{"formula": "Li4CuCl5", "sg": "#160", "xc": "DFT-PBEsol", "calculated band gap [eV]": 1.83}
{"formula": "Cr2ZrS4", "sg": "C2/m", "case": "spins alternating (010) planes", "xc": "DFT-PBEsol", "calculated band gap [eV]": 0.00}